| formula | space group | case | functional | calculated band gap [eV] | experiment |
|---|---|---|---|---|---|
| Fe5CoRh2 | #139 | biaxial ε∥ = -1.5%, (001) plane | HISS | 0.00 | - |
| HfNb2CrC4 | #12 | - | HSE | 0.00 | - |
| Al3P2As | #156 | at 4 GPa | B3PW91 | 2.43 | - |
| Sn3Br4I2 | #164 | biaxial ε∥ = -1%, (0001) plane | HSE | 2.62 | - |
| WRu | #221 | lattice parameters set to TiRu values | r²SCAN | 0.00 | unstrained WRu (phase not stated): band gap = 0 eV (a metal, no gap) |
| TaNb6WC4 | #156 | biaxial ε∥ = -0.5%, (0001) plane | r2SCAN-L | 0.00 | - |
| SrMnCl4 | #10 | - | LDA+U | 3.72 | - |
| lanthanum iodide | - | nanosheet | PBEsol+U | 2.07 | - |
| Hf3B2N | #164 | -2.4% strain applied along the [0001] axis | HSE | 0.00 | - |
| Sn2MgO3 | #31 | - | HSE | 1.97 | - |
| Nb2Pt | #140 | - | N12-SX | 0.00 | Nb2Pt (P42/mnm): band gap = 0 eV (a metal, no gap) |
| ZrAg5 | #123 | - | LDA | 0.00 | - |
| C4H7BrINS2 | #9 | - | ωB97X | 8.30 | - |
| NaH6PO6 | #19 | - | DD-r2SCANH | 10.29 | - |
| LuCl3 | Pmmn | - | rev-vdW-DF2 | 3.48 | - |
| C16H11ClO | #1 | - | HISS | 3.36 | - |